First-principles data

Compound & Case & Functional & Remark & Adsorption energy (negative if bound) [eV] \\
\hline
Co(CO)3(NO)/α-cristobalite SiO2(101), surface groups: 2.4 OSiMe3 nm⁻² + 2.4 OH nm⁻² & molecular adsorbate, areal density 0.61 nm⁻² & RPBE-D3//r2SCAN+rVV10 & not checked against measurements; one of several forms of this termination & -0.47 \\